{"formula": "ScYSbSe", "sg": "R3m, #160", "xc": "r2SCAN+rVV10", "nearest neighbours (Sc–Se) [Å]": 2.76, "nearest neighbours (Sc–Sb) [Å]": 2.91, "nearest neighbours (Y–Se) [Å]": 2.95}